MACE-MPA-0 (machine-learned potential) gives Si_N (next to 1 Ga and 3 In) in ordered In0.5Ga0.5N in P3m1, no. 156 ((0001) biaxial strain ε∥ = +0.75% (ordered-cell indexing), 1 of 18 sublattice sites) an energy of substitution of 3.67 eV.
PBEsol predicts that the (010) MoHfSi surface in Pnma, no. 62 (film thickness 5.2 Å) has a work function φ of 4.09 eV.
revPBE gives a neutral S vacancy (site 2 of 4) in NbW3S8 in P-6m2 (36-atom cell, from the pure elements) (remark: doubtful: it includes the strain energy of another functional's geometry) an E_f of 2.79 eV.
PBE predicts that a neutral Te vacancy in a sheet of HfSTe (under +2% of biaxial strain in its plane, 36-atom cell) has a z_max − z_min of the atomic positions of 3.340 Å, a mean outward relaxation of the nearest neighbours around the defect of 0.355 Å and a maximum host-atom displacement Δr_max of 0.367 Å.